[transition-state theory on HSE06-D3(BJ)//r²SCAN+rVV10 with a ωB97M-V cluster correction] α-cristobalite SiO2(101) with a single-silanol density of 4.9 nm⁻², reaction Ge-O-H* + Ti(OMe)4 → Ge-O-Ti(OMe)3* + MeOH (next cycle's ligand exchange; following O-H* + GeCl4 → O-GeCl3* + HCl and then O-GeCl3* + H2O → O-GeCl2(OH)* + HCl and then O-GeCl2(OH)* + H2O → O-GeCl(OH)2* + HCl and then O-GeCl(OH)2* + H2O → O-Ge(OH)3* + HCl; the grafted Ge is bonded to one O of the surface), simulation box cross-sectional area: 1.63 nm2 (remark: r2SCAN+rVV10 missed its lab check on barriers; the products lie above the transition state): common logarithm of the rate coefficient in s⁻¹ for reaction from the adsorbed state at T = 100 °C = 4.7, common logarithm of the rate coefficient in s⁻¹ for reaction from the adsorbed state at T = 200 °C = 6.3, common logarithm of the rate coefficient in s⁻¹ for reaction from the adsorbed state at T = 300 °C = 7.3, common logarithm of the rate coefficient in s⁻¹ for reaction from the adsorbed state at T = 400 °C = 8.0